Calculated properties

We ran vdW-DF2 on a 2D sheet of monoclinic LiFeI4 in C2/m (2 ML) and found that its near-Fermi-level density of states (DOS, window half-width ≈ 0.2 eV) is 0.810 states/eV per atom, its spin polarization near EF is -13.26 % and its largest atomic spin magnetic moment is 3.548 Bohr magnetons.

When monoclinic TiMoAl6 in C2/m is calculated with GGA-PBE, the near-Fermi-level density of states (DOS, window half-width ≈ 0.2 eV) is 0.260 states/eV per atom.

We ran r²SCAN on the (1 1 0) cubic BeAlB surface in F-43m (film thickness 8.7 Å) and found that its near-Fermi-level density of states (DOS, window half-width ≈ 0.2 eV) is 0.094 states/eV per atom.

When a (100) thin film of Ag2NiSn (~9 Å thick, indexed on the ordered crystal's axes) is calculated with GGA-PBEsol (remark: doubtful), the near-Fermi-level density of states (DOS, window half-width ≈ 0.2 eV) is 0.561 states/eV per atom.

We ran GGA-PBEsol on 6R-TaS2 in R3m and found that its near-Fermi-level density of states (DOS, window half-width ≈ 0.2 eV) is 0.544 states/eV per atom.

When trigonal VAsBr in P3m1 is calculated with r²SCAN, the near-Fermi-level density of states (DOS, window half-width ≈ 0.2 eV) is 0.515 states/eV per atom, the average Fermi velocity is 1.572 10⁵ m/s, the spin polarization near EF is 64.03 % and the largest atomic spin magnetic moment is 1.135 Bohr magnetons.

When TiAlN2 in P3m1 is calculated with r²SCAN, the near-Fermi-level density of states (DOS, window half-width ≈ 0.2 eV) is 0.502 states/eV per atom and the average Fermi velocity is 2.083 10⁵ m/s.

We ran r2SCAN+rVV10 on a 2D sheet of rhombohedral In2Te3 in R-3m (layer number N = 1) and found that its near-Fermi-level density of states (DOS, window half-width ≈ 0.2 eV) is 0.304 states/eV per atom.

We ran r²SCAN on the (11-20) hexagonal CaGa2 surface in P6_3/mmc (film thickness 4.5 Å) (remark: doubtful) and found that its near-Fermi-level density of states (DOS, window half-width ≈ 0.2 eV) is 0.442 states/eV per atom.

When monoclinic CdFeBr4 in C2/m is calculated with LDA, the near-Fermi-level density of states (DOS, window half-width ≈ 0.2 eV) is 0.975 states/eV per atom, the spin polarization near EF is -100 % and the largest atomic spin magnetic moment is 3.354 Bohr magnetons.

We ran GGA-PBEsol on the (1 1 1) cubic Co3Fe surface in Pm-3m (film thickness 8.0 Å) and found that its near-Fermi-level density of states (DOS, window half-width ≈ 0.2 eV) is 1.020 states/eV per atom, its spin polarization near EF is -62.38 % and its largest atomic spin magnetic moment is 2.715 Bohr magnetons.

When the (1 1 0) fluorite-type CoSi2 surface (film thickness 9.4 Å) is calculated with rSCAN, the near-Fermi-level density of states (DOS, window half-width ≈ 0.2 eV) is 0.539 states/eV per atom.